DFT results

Within r²SCAN on r²SCAN+rVV10 geometries, a surface W atom (bonded to H and 10 W, and to C of the adsorbate; level with the adsorbate-free surface's top heavy atom) beside intact adsorbed Hf(NEtMe)4 on clean W(110) surface (surface coverage 0.67 nm⁻²) is found to have a net Bader charge of the tungsten atom in the ground state of 0.03 e and a Bader atomic charge q(W) in the core-hole final state, hole charge counted of -0.55 e.